First-principles data

formula & space group & functional & result \\
\hline
TlPS3 & Immm, No. 71 & r²SCAN+rVV10 & magnetic moment per atom 0.00 μ_B/atom \\
MnP2O7 & P63/m, No. 176 & r²SCAN+U & computed energy band gap 2.44 eV \\